Simulation summary

compound & space group & case & method & remark & result \\
\hline
Ti2Pt2SnSi & P-4m2, #115 & - & DFT (r2SCAN) & - & bulk modulus 165 GPa \\
half-Heusler TaIrGe & - & +2.4% biaxial strain in the (110) plane & SevenNet-l3i5 (machine-learned potential) & - & energy relative to the unstrained cell 14.21 meV/atom; mean in-plane stress, positive in tension 5.137 GPa \\
NaAgO2 & C2/c, #15 & - & DFT (r2SCAN) & doubtful & mean electron effective mass 1.40 m_e \\
BaAs2B2O7 & R32 & - & DFT (r2SCAN) & - & hole mass (harmonic mean over directions) 1.433 m_e \\
tetragonal YOF & P4/nmm & +1.5% shear strain between [110] and [001] & DFT (r2SCAN) & doubtful: the differences between the cells may be largely numerical noise or rounding & static dielectric constant 13.6 \\
Zr2Ti2PbSn & I4mm, #107 & - & DFT (PBEsol) & - & density of states within about 0.2 eV of the Fermi level 1.080 states/eV per atom; shear modulus (Hill average) 45.92 GPa; Young's modulus (Hill average) 121.5 GPa; elastic constant C11 138.0 GPa; elastic constant C12 106.3 GPa; elastic constant C13 87.08 GPa \\
RbTaOI2Br2 & C2 & - & HSE06+D3(BJ) & - & formation energy -1.71 eV/atom \\
LuCo2Ge2 & I4/mmm & -1.5% uniaxial strain along [001] & DFT (PBEsol) & - & volume 14.8 Å³/atom \\
In4S4TeSe & Imm2, #44 & +4.5% shear strain between [010] and [001] & DFT (r2SCAN) & - & energy relative to the unstrained cell 2.769 meV/atom; shear stress 0.621 GPa \\
CrB-type tantalum monoboride & - & +1.5% uniaxial strain along [001] & DFT (r2SCAN) & - & longest distance from Ta to its first shell of neighbours 2.548 Å; mean transverse strain -0.330 % \\
Pt4Pd & R-3m, #166 & - & DFT (r2SCAN) & - & density of states within about 0.2 eV of the Fermi level 1.750 states/eV per atom \\
CoPdNi2 & P4/mmm, #123 & - & PET-OMat-S (machine-learned potential) & - & lowest optical phonon at the zone centre (negative if imaginary) 144.8 cm⁻¹ \\